[HISS] monoclinic SnLa4AsS2 (P2/m): density of electronic states g(E) within roughly 0.4 eV on either side of the Fermi level = 0.249 states/eV per atom
[r²SCAN+rVV10] β-indium monoselenide, sheet, 2L: energy of cleavage = 0.24 J m⁻²